First-principles data

crystal & space group & functional & formation energy from the elements [eV per atom] \\
\hline
Rb5IBr4 & Immm & r2SCAN+rVV10 & -1.92 \\